NaIn2 in Cmcm was studied in PBEsol, where its electrical resistivity at 300 K equals 31.4 μΩ-cm.